First-principles data

crystal & case & theory & remark & favored charge state at EF = EV of monoclinic HfO2 [e] & stable charge state at EF = E_CBM of monoclinic HfO2 [e] \\
\hline
O vacancy decorated with 2 H atoms near the (001) interface of monoclinic HfO2 on amorphous SiO2 & d = 1.5 Å from interface 1 into m-HfO2 & HISS & one site in one model; shallow levels aren't counted; the passivant doesn't stay bonded at the defect; includes a wider rearrangement of the stack; its depth differs with its charge & 4 & -2 \\